DFT results

## tin platinum sulfide SnPtS4 (space group C2/m)
DFT (LDA) results
remark: doubtful: it includes the strain energy of another functional's geometry
formation enthalpy: -0.53 eV per atom

## HfSSe (space group P3m1), nanosheet, 1 layer
PBE+D3(BJ) results
formation enthalpy: -1.42 eV per atom